First-principles data

compound, space group, case, functional, hole mass (harmonic mean over directions) [m_e], energy relative to the unstrained cell [meV/atom], "mean in-plane stress, positive in tension [GPa]"
MgSiO3, "Pbcn, no. 60", under biaxial strain of -4.5% in the (010) plane, LDA, 2.362, 33.15, -11.36
YSi2NbO8, "I-4, no. 82", "(100)-plane biaxial strain: +1.5%, cell clamped out of plane", GGA-PBEsol, 1.476, 6.035, 6.795